formula  space group  case  method  remark  electron effective mass [electron masses]  experiment
BaCaO4  Cmmm  1 + 1 superlattice  HSE06  -  0.64  -
Ba₂BrClH₂O₂  P3m1  2 + 2 superlattice  optPBE-vdW  -  0.41  -
Na2SrSeS  P-3m1  4 + 4 superlattice  PBEsol  -  0.24  -
SrMgPH  P-6m2  -  PBEsol  -  0.34  -
CdS₂Zn  R3m  -  mBJ  -  0.26  -
AlGaIn₂Sb₄  Cm  -  LAK  -  0.05  -
chalcopyrite CdSiAs2  I-42d  -  HSE06  -  0.08  -
cubic CaO₃Si perovskite  -  -  r²SCAN  -  0.39  -
MgS₂Zn  P3m1  1 + 1 superlattice  PBEsol  -  0.20  -
rutile SnO2  P42/mnm  -  SCAN+rVV10  -  0.21  electron mass = 0.3 m_e (density-of-states)
LaLuO3  P2/c  2 + 2 superlattice  r²SCAN  -  1.64  -
GeP₂Sb₂SiZn₂  P1  1 + 1 superlattice  MS0  doubtful  0.17  -